Calculated properties

Task: estimate the rev-vdW-DF2 result for the reaction Al(CH3CH(CH2)CH3)Br2* → Al(CH3CH(CH2)CH3)Br* + Br* on Al-terminated D023-ZrAl3(110).
Answer: r(Al···Br) of the scissile bond in the transition structure 3.08 Å, magnitude of the TS imaginary frequency with the slab atoms held fixed 38 1/cm, net Bader charge of the adsorbate at the transition state -1.20 e and ZPE correction to E$_{a}$,fwd 0.00 eV

Task: estimate the HSE06 result for Cu on Zn's site next to Sn on Zn's site in wurtzite ZnO in P63mc (charge +2, spin 1/2, about C1 symmetry, nucleus: Zn with 4 O at 1.93 to 2.06 Å, 3.32 Å from the atom with the most spin) (remark: the isotropic part lacks core polarization).
Answer: ⁶⁷Zn HFC tensor eigenvalue of least magnitude -1.09 MHz, zinc-67 hyperfine interaction along the principal axis of intermediate coupling strength -1.80 MHz and principal component of A(⁶⁷Zn) with the largest absolute value -2.19 MHz

Task: estimate the r2SCAN result for the point defect In$_{Hf}$ in ferroelectric orthorhombic HfO$_{2}$ (spin state with total moment 1 μB for defect charge 0 and 0 μB for defect charge -1) (remark: the same atoms are lower as another defect; such energies were too low in their lab check).
Answer: classical (Franck-Condon) emission energy for radiative electron capture at charge 0 4.01 eV and vertical photoionisation energy for hole release from charge state 0 0.93 eV

Q: What does r²SCAN+rVV10 give for the reaction Nb-O + HF → Nb-F + H-O of one molecule with one Nb-O bond in Nb$_{2}$O$_{5}$ with an amorphous structure (one bond selected for low E$_{TS}$, r = 3.99 Å, CN(attacked Nb) = 6 O, CN(leaving O) = 2 Nb, θ(Nb–O–Nb) = 55° and 167° relative to the bond) (remark: a learned potential made the glass; other bonds change too; the molecule falls apart with no barrier; the attacked bond doesn't fully break; counted from a lower form of the glass)?
A: The ΔZPE of reaction (vs. free molecule + bare glass) is 0.09 eV.

Task: estimate the optB86b-vdW on r²SCAN geometries result for Be migration by the interstitial mechanism in ZrSi2 in Cmcm (axes c < a < b) (remark: not checked against measurements).
Answer: barrier to migration parallel to the (010) plane 2.23 eV, upper-bound activation energy for migration in three dimensions 3.33 eV and highest saddle-point energy along the Be diffusion path relative to bulk Be 3.15 eV

Task: estimate the HSE06 result for the (F$_{O}$ + V$_{O}$) complex in wurtzite BeO (lowest-energy configuration for each charge state) (remark: not checked against measurements).
Answer: lowest of the three principal elastic dipole components, charge -1, Fermi level pinned to the VBM (positive = lattice dilation) 0.7 eV, middle eigenvalue of the elastic dipole tensor, charge state -1, E$_{F}$ at the valence band maximum (positive for lattice expansion) 0.9 eV and maximum principal elastic dipole, charge -1, E$_{F}$ − E$_{VBM}$ = 0 (positive for expansion) 17.3 eV

Task: estimate the PBEsol on HSE06 geometries result for the (B$_{C}$ + Cl$_{C}$) complex in 4H-SiC in P6$_{3}$mc, no. 186 (4H polytype, -1 charge state, spin-1/2, C_h and C_k sites, roughly C1 symmetry).
Answer: total spin-up minus spin-down population of the B atoms 0.00 electrons, total spin-up minus spin-down population of the C atoms 0.33 electrons, total spin-up minus spin-down population of the Cl atoms 0.02 electrons and total spin-up minus spin-down population of the Si atoms 0.65 electrons

Task: estimate the HSE06 result for the (Li$_{Al}$ + Mg$_{Al}$) complex in AlN (charge 0, spin 3/2, about Cs symmetry, nucleus: N with 3 Al at 1.89 to 1.92 Å and 1 Li at 2.12 Å, 3.46 Å from the atom with the most spin, mean of 2 alike).
Answer: ¹⁴N isotropic hyperfine coupling constant 6.29 MHz, nitrogen-14 anisotropic hyperfine parameter (A∥ − a)/2 11.5 MHz, e²Qq/h (¹⁴N) 5.58 MHz, η$_{Q}$ 0.01, atomic spin population (Voronoi partitioning) 0.738 electrons and s-orbital spin population in the atom's PAW sphere 0.016 electrons